Calculated properties

Calculations on tetragonal GaNi4Ca2Ge3 (space group No. 115) with r2SCAN meta-GGA yield a calculated E_gap of 0.00 eV.
Calculations on trigonal AgYP2S6 (space group No. 163) with GW (G0W0@r²SCAN) yield a calculated E_gap of 3.53 eV.
With r2SCAN meta-GGA, we obtain for MgTiPd4Zn2 (space group P4/mmm) a calculated E_gap of 0.00 eV.
With HSE06 hybrid DFT, we obtain for SrHfO3 (space group R-3) a calculated E_gap of 6.19 eV. When SrHfO3 (cubic perovskite, Pm-3m) is measured, the band gap is 6.1 eV.